DFT results

An O atom (bonded to 2 In, 1 Ga and 1 Zn; 3.07 Å from the defect) at interstitial H (charge -1; as H on metal; nearest metals Ga at 1.6 Å, Zn at 1.8 Å, Zn at 2.9 Å, Ga at 3.1 Å and Zn at 3.5 Å) in InGaZnO4 in the amorphous state was studied in LAK on r2SCAN geometries (remark: such values missed their lab check; a learned potential made the glass; usually not the lowest form at this charge; includes a lasting rearrangement of the glass), where its ¹⁷O quadrupole coupling constant (C_Q) equals -2.89 MHz.
An O atom (bonded to 3 Ga; 2.81 Å from the defect) at an O vacancy holding two H (charge 0; as two H on metals; the missing O was bonded to 1 In and 2 Ga; nearest metals Ga at 1.8 Å, In at 2.1 Å, Ga at 2.9 Å, Ga at 3.0 Å and Ga at 3.3 Å) in non-crystalline In-Ga oxide of metal composition In:Ga = 1:1 was studied in LAK on r2SCAN geometries (remark: such values missed their lab check; a learned potential made the glass; includes a lasting rearrangement of the glass), where its ¹⁷O quadrupole coupling constant (C_Q) equals 5.72 MHz.